* non-crystalline HfO2 with 6.7 surface OH groups per square nanometer, reaction O-[C6H11]* + MoO2Cl2 → O-MoOCl2(O[C6H11])* at a full inhibitor layer of 3-hexyne (bound by hexyne + H* → C6H11*; 2.5 per nm²), less one molecule per cell,, 1.19 nm² supercell: r²SCAN+rVV10 (remark: not checked against measurements; one patch of a glass that a learned potential made) reaction energy (from the separated reactants to the adsorbed products) -0.72 eV